transition-state theory on ωB97M-V//r2SCAN+rVV10 run on methylated amorphous SiO2 with 2.8 × 10¹⁴ Si-CH3/cm² and 1.4 × 10¹⁴ OH/cm² (SiOCH model), reaction [C2H3O2]* + Ru(dmbd)(CO)3 → [C2H3O2]Ru(dmbd)(CO)2* + CO (Ru(dmbd)(CO)3 = tricarbonyl(2,3-dimethylbutadiene)ruthenium) at a full inhibitor layer of acetic acid (bound by AcOH + OH* → C2H3O2* + H2O; 0.7 per nm²), 1.45 nm² cell, gas at 10 Pa (remark: not checked against measurements; from a constrained structure, not a true saddle; one patch of a glass that a learned potential made; the slab may have a lower form; with estimated vibrations) finished: log₁₀ of the net reaction rate per surface site (s⁻¹) at 150 °C, side reactions ignored = -17.3, log₁₀ of the net reaction rate per surface site (s⁻¹) at 250 °C, side reactions ignored = -14.5, log₁₀ of the net reaction rate per surface site (s⁻¹) at 350 °C, side reactions ignored = -12.6